Calculated properties

Crystal & Symmetry & Method & K_0 [GPa] \\
\hline
Ag₂Br₆Te & P2₁/c & r2SCAN+rVV10 & 22 \\
Cu₃Hf₃N & Fd3̄m & r²SCAN & 172 \\
Ga2TeS & P-6m2 & r2SCAN+rVV10 & 30 \\
Rh₃SiSn₂ & P1 & r²SCAN & 125 \\